First-principles data

diamond (carbon), defect pair of B on a lattice site and Al on a lattice site, charge -1, spin 1/2, about C3v symmetry, nucleus: C with 4 C at 1.53 to 1.55 Å, 2.57 Å from the atom with the most spin, mean of 6 alike
functional: HSE06
isotropic ¹³C hyperfine coupling constant: 3.76 MHz
axial component b of the carbon-13 hyperfine tensor (A∥ = a + 2b): 1.01 MHz
spin density integrated over the atom's Voronoi cell: 0.005 electrons
atomic s spin population ρs (PAW sphere): 0.001 electrons
p-orbital spin population in the atom's PAW sphere: 0.004 electrons

4H-carborundum, defect pair of a Ge atom occupying a Si lattice site and a Be atom occupying a Si lattice site, 4H polytype, charge -1, spin 1/2, on the hexagonal site of Si and the hexagonal site of Si, about C1 symmetry, nucleus: C with 1 Be at 1.83 Å, 2 Si at 1.84 Å and 1 Ge at 1.94 Å, 3.11 Å from the atom with the most spin
functional: r²SCAN on HSE06 geometries
remark: in a test radical the isotropic part was over 25% off the all-electron value
isotropic ¹³C hyperfine coupling constant: 28.1 MHz
axial component b of the carbon-13 hyperfine tensor (A∥ = a + 2b): 9.07 MHz